Computed values

Pt(CH3)2* + O* → Pt(CH2)(CH3)* + OH* on Pt(111)
functional: harmonic transition-state theory on rev-vdW-DF2
remark: this method missed its lab check on barriers
log10(k_f/s⁻¹) at 200 °C, per site at unit coverages: 1.4
log10(k_f/s⁻¹) at 300 °C, per site at unit coverages: 3.2
log10(k_f/s⁻¹) at 400 °C, per site at unit coverages: 4.5
log₁₀(k_−1/s⁻¹), reverse step, per site with θ = 1 for each reacting adsorbate, T = 300 °C: 1.6

Si-terminated ZrSi2(021) slab with one N atom substituted for Si in its uppermost atomic plane, axes c < a < b, N relaxes off the site
functional: rev-vdW-DF2
remark: this method missed its lab check on pure metals
E_form(N_Si) with respect to NH3(g) − 3/2 H2(g) and solid Si: 0.31 eV
solute segregation energy (zero at the corresponding site 5.6 Å deep, negative where this site is more stable): -1.94 eV

Ru in place of one Co atom 3.0 Å below the Co/Si-terminated CoSi(100) surface
functional: rev-vdW-DF2
height of Ru relative to the top atomic plane of the clean surface: -3.03 Å
shift of Ru from its lattice site: 0.03 Å
minimum Ru–Si interatomic distance: 2.36 Å
minimum Ru–Co interatomic distance: 2.70 Å
q_Bader(Ru): -1.00 e
Δr_max (host atoms): 0.09 Å

LaCuGe2 (space group Cmcm, No. 63), structure optimized with r2SCAN, axes chosen so that b > a > c
functional: hybrid DFT (HSE06)
⟨v_F⟩: 8.13 ×10⁵ m/s

step in which adsorbed Al(C2H5)2 and adsorbed TaI5 react to give adsorbed Al(C2H5)2I and adsorbed TaI4 on Al-terminated Al3Ta(110)
functional: harmonic transition-state theory on rev-vdW-DF2
remark: this method missed its lab check on barriers; further bonds break past the saddle
log₁₀(k_−1/s⁻¹), reverse step, per site with θ = 1 for each reacting adsorbate, T = 300 °C: -0.8

gaseous MnCl⁻, sextet, anion of: manganese monochloride
functional: ωB97X-D3(BJ)
manganese–chlorine distance: 2.385 Å

a-Al2O3 with a surface OH coverage of 7.2 per nm², reaction [C2F3O2]* + Mo(CO)6 → [C2F3O2]Mo(CO)5* + CO at a full inhibitor layer of CF3COOH (bound by CF3COOH + OH* → C2O2F3* + H2O; 3.6 per nm²), less one molecule per cell,, 1.11 nm² periodic slab, gas held at 10 Pa
functional: transition-state theory on optB88-vdW//r2SCAN+rVV10
remark: not checked against measurements; one patch of a glass that a learned potential made; the slab has a lower form; with estimated vibrations
log10 of the net rate per site in s⁻¹ at 150 °C, for this reaction in the absence of competing ones: -5.2
log10 of the net rate per site in s⁻¹ at 250 °C, for this reaction in the absence of competing ones: -3.5
log10 of the net rate per site in s⁻¹ at 350 °C, for this reaction in the absence of competing ones: -2.9

reaction 5/2 TiSi(s) + SiHCl3(g) → 7/4 TiSi2(s) + 3/4 TiCl4(g) + 1/2 H2(g)
functional: RPBE//rev-vdW-DF2
remark: this method missed its lab check, putting depositions too far uphill
electronic reaction energy ΔE_r: -0.38 eV
reaction free energy at 200 °C with each gas at 1 bar: -0.57 eV
reaction free energy at 300 °C with each gas at 1 bar: -0.61 eV
reaction free energy at 400 °C with each gas at 1 bar: -0.64 eV

Ir(111) + 23.6 F/nm² (adsorbed on the bare surface), reaction 1/2 F2(g) → F(surface), surface unit cell of 0.76 nm²
functional: rev-vdW-DF2//r2SCAN+rVV10
remark: r2SCAN+rVV10 missed its lab check; a rebuilt layer, which a real surface needn't reach
cumulative average reaction energy up to this coverage, starting from zero: -2.09 eV
average ΔE of reaction over the coverage range from 15.7 per nm² to the present coverage: -1.47 eV

rocksalt zirconium nitride (space group Fm-3m, No. 225), vacancy–As complex (VN–AsN), in the lowest-energy configuration along its migration path
functional: DFT (PBEsol)
remark: a rival form or path lies close; not checked against measurements
relaxation volume: 14.6 Å³

HfO2 (hafnium oxide) (space group Pca2_1, No. 29), Ni interstitial defect (Ni_i), best-case growth conditions for incorporation, μ_Ni = 0 eV with the elemental standard state as zero
functional: r2SCAN with HSE06 band edges
remark: a lower state may be missing; not checked against measurements
defect formation energy at the valence band maximum (q = +3): -3.52 eV
defect formation energy at the valence band maximum (q = +2): -2.44 eV
defect formation energy at the valence band maximum (q = +1): 0.17 eV
defect formation energy at the valence band maximum (q = 0): 4.11 eV
defect formation energy at the valence band maximum (q = -1): 9.29 eV
defect formation energy at the valence band maximum (q = -2): 13.84 eV

wurtzite Al0.75Sc0.25N with Be on 8.33% of the cation sites and O on 8.33% of the anion sites, stress-free, one quasi-random Al32Sc12Be4N44O4 cell
functional: DFT (LDA)
remark: not checked against measurements
lattice parameter a: 3.198 Å
c-axis lattice parameter: 4.890 Å

indium zinc oxide (amorphous, 1 In per 5 Zn), Zn atom (bonded to 4 O; 3.99 Å from the defect) at an O vacancy (charge +2; the missing O was bonded to 4 Zn; nearest metals Zn at 2.1 Å, Zn at 2.5 Å, Zn at 2.6 Å, Zn at 2.7 Å and Zn at 3.7 Å)
functional: DFT (r2SCAN)
remark: not checked against measurements; a learned potential made the glass; includes a lasting rearrangement of the glass; without the cell's charged background, about 0.2 eV higher per unit of positive charge; with the core hole its sign may differ
Zn 1s binding energy shift in the initial-state approximation, relative to the Zn mean in the pristine film: 0.18 eV
change in the atom's initial-state Zn 1s binding energy on introducing the defect: -0.01 eV

the transition state of the gas-phase ligand exchange InF3 + BH3 → InHF2 + BH2F, singlet path, step 2 of 2
functional: ωB97X-D3(BJ)
magnitude of the imaginary wavenumber: 128 cm⁻¹
In–B distance for the extra bond between the two reactants: 2.68 Å
In-B Mayer bond order (extra bond between the reactants): 0.19
overall charge on the first reactant's atoms by Hirshfeld (stockholder) partitioning: 0.01 e

amorphous multicomponent oxide with In, Ga and Zn cations in a mole ratio of 1:2:1, In atom (neighbours O at 2.01, 2.18, 2.25, 2.49 and 2.58 Å; H at 1.82 Å; nearest metal In at 3.04 Å; 1.82 Å from the defect) at an O vacancy holding two H (charge 0; as two H on metals; the missing O was bonded to 3 In; nearest metals In at 2.1 Å, In at 2.1 Å, In at 2.1 Å, Ga at 3.2 Å and Zn at 3.7 Å)
functional: LAK on r2SCAN geometries
remark: such values missed their lab check, which had only other elements; a learned potential made the glass
¹¹⁵In nuclear quadrupole coupling constant (C_Q): -435 MHz
quadrupole asymmetry parameter η: 0.50

amorphous form of InGaZnO4, O atom (bonded to 1 In, 1 Ga and 2 Zn; 3.09 Å from the defect) at interstitial H (charge -1; as H on metal; nearest metals Zn at 1.6 Å, Zn at 1.8 Å, Ga at 2.6 Å, Zn at 2.7 Å and In at 3.2 Å)
functional: DFT (r2SCAN)
remark: not checked against measurements; a learned potential made the glass; usually not the lowest form at this charge; without the cell's charged background, about 0.2 eV higher per unit of positive charge; with the core hole its sign may differ
O 1s binding energy shift in the initial-state approximation, relative to the O mean in the pristine film: 0.58 eV
change in the atom's initial-state O 1s binding energy on introducing the defect: -0.09 eV